DFT results

DFT-r2SCAN gives Ti<sub>2</sub>Hf<sub>5</sub>C<sub>7</sub> in R3m an average electron effective mass of 0.52 m_0.

SCAN gives CaHfIrAl in F-43m an average electron effective mass of 0.83 m_0.

DFT-HSE06 gives Ag<sub>2</sub>SnSe<sub>2</sub>Te in Cmc2<sub>1</sub> an average electron effective mass of 0.10 m_0.

DFT-r2SCAN predicts that Y<sub>2</sub>NaAgS<sub>4</sub> in Pm has an average electron effective mass of 0.78 m_0.

DFT-r2SCAN gives AuRhO<sub>2</sub> in P6<sub>3</sub>/mmc an average electron effective mass of 0.55 m_0.

PBEsol+U predicts that ZnAlPS in R3m (remark: doubtful) has an average electron effective mass of 0.21 m_0.

v2-sregTM predicts that Zn<sub>2</sub>CdAl<sub>2</sub>Se<sub>6</sub> in P1 has an average electron effective mass of 0.17 m_0.

r2SCAN+D3(BJ)-ATM predicts that Mg<sub>2</sub>CdZnS<sub>4</sub> in P-42m has an average electron effective mass of 0.23 m_0.

DFT-PBEsol gives Ba<sub>2</sub>AuO<sub>2</sub>I in R-3m an average electron effective mass of 0.59 m_0.

rev-vdW-DF2 gives Ga5Al2P4As3 in R3m an average electron effective mass of 0.09 m_0.

DFT-r2SCAN gives Na<sub>4</sub>ZnP<sub>2</sub> in R-3m an average electron effective mass of 0.23 m_0.

DFT-HSE06 gives Cs<sub>2</sub>Rb<sub>2</sub>OAt<sub>2</sub> in I4/mmm an average electron effective mass of 0.31 m_0.